{"formula": "SrSnS2(010) surface", "sg": "Cm", "case": "5.9 Å slab", "xc": "HSE06", "EA [eV]": 1.77}
{"formula": "In2Ga2STe3(11-20) surface", "sg": "R3m", "case": "6.2 Å slab", "xc": "HSE06", "EA [eV]": 4.13}
{"formula": "GaAlNAs(100) surface", "sg": "Pmn2_1", "case": "13.9 Å slab", "xc": "HSE06", "EA [eV]": 3.90}
{"formula": "Sn2GeSi(010) surface", "sg": "P2_1/m", "case": "6.4 Å film with H-terminated surfaces", "xc": "PBEsol", "EA [eV]": 3.49}
{"formula": "GdS2(001) surface", "sg": "P2_1/c", "case": "3.9 Å slab", "xc": "r2SCAN", "EA [eV]": 3.75}
{"formula": "Mg2Zn2Se3Te(010) surface", "sg": "Cm", "case": "4.2 Å slab", "xc": "HSE06", "EA [eV]": 2.93}
{"formula": "WMoS2Te2", "sg": "Pm", "case": "nanosheet, thickness 1 layer", "xc": "TM", "EA [eV]": 3.69}
{"formula": "Mg2PbS3", "sg": "P-3m1", "case": "(11-20) surface, 7.6 Å film", "xc": "HISS", "EA [eV]": 2.97}